Calculated properties

HfZrO4 in Pc, Al on Hf's site next to interstitial H, polar orthorhombic phase, Hf and Zr in alternate (001) planes, charge 0; DFT-r2SCAN (remark: such values missed their lab check, which had only other elements); initial-state Hf 4f binding-energy shift from the perfect crystal (one atom 3.2 Å from the defect's centre): 0.17 eV; initial-state Zr 3d binding-energy shift from the perfect crystal (one atom 3.3 Å from the defect's centre): 0.13 eV; initial-state Hf 4f binding-energy shift from the perfect crystal (one atom 3.4 Å from the defect's centre): -0.21 eV; initial-state Zr 3d binding-energy shift from the perfect crystal (one atom 3.4 Å from the defect's centre): -0.23 eV; initial-state Zr 3d binding-energy shift from the perfect crystal (one atom 4.1 Å from the defect's centre): -0.08 eV